Calculated properties

formula & symmetry & system & method & remark & result \\
\hline
NbSe$_2$H & R3m, #160 & - & PBEsol on HSE06 bands+SOC & doubtful & hole mobility at 300 K (mean over directions) 115.2 cm²/(V s); hole mobility at 300 K (in the basal plane) 141.5 cm²/(V s); hole mobility at 300 K (along c) 62.77 cm²/(V s) \\
IrPtCu$_2$Al$_4$ & Cmm2, #35 & - & HSE06 & - & calculated band gap 0.00 eV \\
CsRbAu$_2$Te$_2$Se$_4$ & C2, #5 & -0.5% axial strain in the [100] direction & r²SCAN & - & longest distance from Rb to its first shell of neighbours 4.009 Å; mean transverse strain 0.182 % \\
LiAlS2 & P-3m1 & - & TASK & - & calculated band gap 4.27 eV \\
Cs2Se & Fm-3m & - & PET-OMat-S+D3(BJ) (machine-learned potential) & - & volume 49.2 Å³ per atom \\
GaAlN2 & R3m & - & r²SCAN & - & volume 10.9 Å³ per atom \\
ZrW$_2$AlC$_2$ & P6$_3$/mmc, #194 & at the lattice parameters of ZrTa$_2$AlC$_2$ & MS2 & - & density of states within about 0.4 eV of the Fermi level 0.502 states/eV per atom \\
Be$_5$Pt & F-43m, #216 & +1.12% shear deformation between [001] and [110] & PBEsol & without LO-TO splitting & highest zone-center phonon 888 cm⁻¹ \\
BiSb3O8 & C2 & +2% biaxial strain in the (001) plane & r²SCAN & - & lowest optical phonon at the zone centre (negative if imaginary) 54.74 cm⁻¹; mean electronic relative permittivity 4.909; long-wavelength refractive index (mean over directions) 2.216 \\
AgNi$_3$AuSn & R3m, #160 & - & HSE06 & - & calculated band gap 0.00 eV \\
VTaC & P21/m & - & r²SCAN & - & volume 12.4 Å³ per atom \\
W2CoNi & Pmm2 & on the lattice of W2RuNi & HSE06 & - & density of states within about 0.2 eV of the Fermi level 0.542 states/eV per atom; mean Fermi velocity 4.719 10⁵ m/s \\